Within DD-RSH-CAM, B replacing Sc (BSc) in cubic scandium oxide (Ia-3, no. 206) (on the 24d site with 6 O neighbours at a mean 2.12 Å) (remark: a charge may not be stable) is found to have an emission width at 300 K (electron capture at charge +1) of 0.75 eV.
Na on free-standing 1L h-BN with a V_B whose 3 under-coordinated rim atoms are replaced by O was studied in r2SCAN+rVV10 (remark: this method missed its lab check), where its binding energy (at its deepest site, against the free atom, positive if bound) equals 0.47 eV, its energy relative to the free atom (at the transition state for passing through) equals 2.86 eV, its energy relative to bulk Na (at its deepest site) equals 0.67 eV, its energy relative to bulk Na (at the transition state for passing through) equals 3.99 eV, its energy relative to an adatom on the pristine sheet (at its deepest site) equals -0.33 eV and its energy relative to an adatom on the pristine sheet (at the transition state for passing through) equals 3.00 eV.
an M-phase (P21/c) Hf$_{0.5}$Zr$_{0.5}$O$_2$ (010) film with 6 layers of metal ions and vacuum on both sides (Hf and Zr in alternate planes, with 1 HF taken up on each face per 27 Å² cell) was studied in one-shot HSE06 on r2SCAN+rVV10 orbitals and geometries (remark: not checked against measurements; sensitive to the arrangement of H; the k-mesh can miss a band edge), where its ionisation energy (mean of both faces) equals 8.64 eV, its electron affinity (mean of both faces) equals 2.97 eV and its calculated band gap (counting any surface states) equals 5.67 eV.
gaseous La(SiH3)2 (name: bis(silyl)lanthanum) was studied in ωB97M-V//ωB97X-D3(BJ) (remark: not checked against measurements), where its adiabatic electron affinity (the anion is rearranged) equals 1.76 eV.
antipolar orthorhombic (Pbca) Hf0.5Zr0.5O2 with Sn on 6.25% of the cation sites and uncompensated vacancies on 3.12% of the O sites (stress-free, one quasi-random Hf15Zr15Sn2O62 cell) was studied in DFT-LDA (remark: not checked against measurements), where its energy relative to the polar Pca21 phase equals -12.6 meV per formula unit.
Within r2SCAN+rVV10, wurtzite AlN with Ca on 8.33% of the cation sites and Ta on 4.17% of the cation sites (stress-free, one quasi-random Al42Ca4Ta2N48 cell, uniform polarization reversal through the layered hexagonal structure) (remark: not checked against measurements) is found to have a switching barrier of 188.1 meV per formula unit, an energy of the reversed state relative to the start, with the dopants left in place of 3.6 meV per formula unit and a spontaneous polarization (half the charge switched along c) of 125.7 μC/cm².
Within r2SCAN+rVV10, an O atom (bonded to C; the lower in binding energy of 2 such; one of 3 alike) of gaseous pentacarbonyliron (Fe(CO)5) (isolated molecule) is found to have a bond length O-C of 1.14 Å.
Within PBE0-D3(BJ), gaseous ZnHMe is found to have a Zn-H distance (centre to ligand) of 1.526 Å, a Zn-C distance (centre to ligand) of 1.926 Å, an intrinsic atomic orbital charge on the central Zn of 1.10 e and a Bader charge on the central Zn of 0.77 e.
A surface Hf atom (bonded to 5 O, and to O of the adsorbate; 0.7 Å below the adsorbate-free surface's top heavy atom) beside reacted MoO2Cl2 (split into ClMoO2 (on Hf and O) and Cl (on Hf)) on pristine monoclinic HfO$_2$(001) (coverage 0.95 per nm²) was studied in r2SCAN ΔSCF on r2SCAN+rVV10 geometries (remark: its lab check passed, but had no case like this; the surface is metastable, as it has a lower form; other products may be lower; less sure for a transition metal in a compound), where its core-level Hf 4f7/2 binding-energy shift (relative to the substrate's own line) equals -0.13 eV, its initial-state part of the Hf 4f7/2 shift (relative to the substrate's own line) equals -0.28 eV and its final-state (screening) part of the Hf 4f7/2 shift (relative to the substrate's own line) equals 0.15 eV.
the gas-phase reaction Zn(acac)2 + HF → ZnF(acac) + Hacac (acac: acetylacetonato) was studied in CCSD(T)//PBE0-D3(BJ) (remark: not checked against measurements), where its reaction enthalpy at 298 K equals 75.2 kJ/mol.
Within PBE0-D3(BJ) on r2SCAN+rVV10 geometries, the reaction Si-N + HCl → Si-Cl + H-N of one molecule with one Si-N bond in amorphous SiOCN (hydrogen content 11 at.%, cell composition Si$_{40}$O$_{40}$N$_{18}$C$_{10}$H$_{14}$) (at one 1.74 Å bond picked as typical, with the attacked Si bonded to 3 O and 1 N, and the leaving N to 1 H and 2 Si at angles of 107° and 139° to the bond) (remark: the glass is a bond-switching model; the attacked bond doesn't fully break) is found to have a calculated gap of the cell at Γ (at the transition state) of 6.43 eV and a calculated gap of the cell at Γ (in the product) of 6.49 eV.
Within DFT-LDA, wurtzite AlN with Yb on 8.33% of the cation sites (stress-free, one quasi-random Al44Yb4N48 cell, uniform polarization reversal through the layered hexagonal structure) (remark: not checked against measurements) is found to have a switching barrier of 171.3 meV per formula unit, an energy of the reversed state relative to the start, with the dopants left in place of 0.3 meV per formula unit and a spontaneous polarization (half the charge switched along c) of 128.6 μC/cm².